First-principles data

Ti₂Ni₂SiGe (Pmn2₁, #31) was studied in MS2 (remark: doubtful: it includes the strain energy of another functional's geometry), where its energy of mixing from TiNiGe and TiNiSi in the Pnma structure equals -0.096 meV/atom.